DFT results

At the GFN1-xTB (tight binding) level, TiMoS3Se (P3m1) (remark: doubtful: it relaxed to a cell whose proportions differ from the given one's by over 8%) shows a bulk elastic modulus of 53 GPa.
According to DFT (PBEsol), Cs2NaCdF6 (Fm-3m) ((001) plane strained biaxially by +3.6%, remaining dimensions unchanged) has a calculated band gap of 0.0 eV.
According to DFT (r2SCAN), Be2CuGaS4 (I-42m) has an electron effective mass m* of 0.51 m₀.
According to DFT (PBEsol), LiTa2NbO8 (C2) (remark: doubtful: the cell isn't fully relaxed) has a polycrystalline P-wave velocity of 5.205 km/s, a transverse acoustic velocity vT in polycrystalline form of 2.952 km/s and an elastic Debye temperature θD of 433.9 K.